Simulation summary

Formula  Space group  Case  Method  Remark  ²⁷Al quadrupolar coupling constant [MHz]  Quadrupolar asymmetry parameter ηQ
wurtzite AlN  P63mc  S on the N site neighboring Mg on the Al site, charge +1, spin 1/2, about Cs symmetry, nucleus: Al with 4 N at 1.87 to 1.90 Å, 1.9 Å from the atom with the most spin, mean of 2 alike  hybrid DFT (HSE06)  the sign means little, as η is near 1  4.34  0.95